Simulation summary

When Cd₂GeAs₄(001) [Pnma] covered by NdTe(100) [Fm-3m] is calculated with r²SCAN+rVV10 with HSE06 band edges (remark: this method failed a lab check: a barrier's change between two metals on one substrate; 4f levels left out), the n-SBH is 0.40 eV and the p-SBH is 0.34 eV.

When YB12 on InGaP2(001) is calculated with r²SCAN with HSE06 band edges (remark: this method failed its lab check), the n-SBH is 0.62 eV and the p-SBH is 1.12 eV.

When monolayer BiOBr on an Au(100) electrode is calculated with r²SCAN+rVV10 with HSE06 band edges (remark: this method failed a lab check: a barrier's change between two contacts, against spectra), the n-SBH is -0.299 eV.

We ran r²SCAN+rVV10 with HSE06 band edges on Bi₁₂SiO₂₀(110) [I23] covered by Ti₅Si₃(10-10) [P6₃/mcm] (remark: this method failed a lab check: a barrier's change between two metals on one substrate) and found that its n-SBH is 1.92 eV.

We ran r²SCAN+rVV10 with HSE06 band edges on Pd(001) on an AlPO₄(10−12) (berlinite structure) substrate and found that its n-SBH is 3.59 eV.

We ran r²SCAN+rVV10 with HSE06 band edges on W(110) on a LaScO₃(010) (orthorhombic perovskite structure) substrate and found that its n-SBH is 2.25 eV.

We ran r²SCAN+rVV10 with HSE06 band edges on BP(111)B [F-43m] covered by Zr(0001) [P6₃/mmc] (remark: this method failed a lab check: a barrier's change between two metals on one substrate) and found that its n-SBH is 0.55 eV and its p-SBH is 1.40 eV.

When the Hf₃Rh₅/In₂AsP(001) interface is calculated with r²SCAN with HSE06 band edges (remark: this method failed its lab check), the n-SBH is -0.12 eV.

When Pnma PtSi(100) on P4/nmm PbBrF(001) is calculated with r²SCAN+rVV10 with HSE06 band edges (remark: this method failed a lab check: a barrier's change between two metals on one substrate), the n-SBH is 0.82 eV.

We ran r²SCAN with HSE06 band edges on the Bi/Cd₂SeTe(001) interface (remark: this method failed a lab check: a barrier's change between two contacts on one III–V crystal; this method failed a lab check: a barrier's change between two nitrides or other such compounds on Si or Ge) and found that its n-SBH is 0.35 eV.

We ran r²SCAN+rVV10 with HSE06 band edges on ScAlN₂(010) [Pmc2₁] [wurtzite (10-10)] covered by TaP(001) [I4₁md] (remark: this method failed a lab check: a barrier's change between two metals on one substrate) and found that its n-SBH is 2.52 eV and its p-SBH is 1.69 eV.

When Fm-3m NbN(100) on I23 Bi12GeO20(100) is calculated with r²SCAN+rVV10 with HSE06 band edges (remark: this method failed a lab check: a barrier's change between two metals on one substrate), the n-SBH is 0.68 eV.